Simulation summary

[PET-OMat-S (machine-learned potential)] GaN (P6̄m2), 10 GPa: ΔH relative to P63/mmc = 593.5 meV per atom
[SevenNet-0 (machine-learned potential)] stishovite (SiO₂) (P4₂/mnm), 4 GPa: ΔH relative to P63/mmc = -39.02 meV per atom